Formula & Space group & System & Functional & Remark & Result \\
\hline
monoclinic HfO2 & P21/c & Nb on Hf's site next to Si on Hf's site, charge +1 & r²SCAN & such values missed their lab check & initial-state chemical shift of the oxygen 1s binding energy for one atom 2.8 Å from the centre of the defect, referenced to the perfect lattice 0.30 eV; initial-state chemical shift of the oxygen 1s binding energy for one atom 3.1 Å from the centre of the defect, referenced to the perfect lattice 0.48 eV; initial-state chemical shift of the oxygen 1s binding energy for one atom 3.3 Å from the centre of the defect, referenced to the perfect lattice -0.34 eV; initial-state chemical shift of the oxygen 1s binding energy for one atom 3.5 Å from the centre of the defect, referenced to the perfect lattice 0.74 eV; initial-state chemical shift of the oxygen 1s binding energy for one atom 3.6 Å from the centre of the defect, referenced to the perfect lattice 0.10 eV; initial-state chemical shift of the oxygen 1s binding energy for one atom 3.8 Å from the centre of the defect, referenced to the perfect lattice 0.52 eV \\
α-cristobalite SiO2(101) with 4.9 single silanols per nm² & - & reaction O-SiHMe2* + O3 → O-SiHMe(OOOMe)* (oxidant's insertion; following O-H* + SiH2Me2 → O-SiHMe2* + H2; the grafted Si is bonded to one O of the surface), 1.63 nm² cell & rev-vdW-DF2//r2SCAN+rVV10 & not checked against measurements; other bonds change too & reaction energy from separated reactants to product -2.80 eV \\